Calculated properties

Within DFT (r2SCAN), NiAuGa (space group Cmcm, no. 63) is found to have an ε′(633 nm) of -3.9 and an absorptive part ε2 of the complex permittivity for 633 nm light of 14.
Within DFT (r2SCAN), NbRhP (space group P-62m, no. 189) is found to have an ε′(633 nm) of 0.99 and an absorptive part ε2 of the complex permittivity for 633 nm light of 28.
Within DFT (r2SCAN), Ca3AuIn3Sn2 (space group P-62m, no. 189) is found to have an ε′(633 nm) of -3.3 and an absorptive part ε2 of the complex permittivity for 633 nm light of 32.
Within DFT (r2SCAN), Rh5Ir7 (space group C2/m, no. 12) is found to have an ε′(633 nm) of -32 and an absorptive part ε2 of the complex permittivity for 633 nm light of 34.